| compound | symmetry | method | transverse elastic wave velocity in the polycrystal [km s⁻¹] | θD^el [K] |
|---|---|---|---|---|
| GaAl₂As₂Sb | I4̄m2, No. 119 | LDA | 2.876 | 329.0 |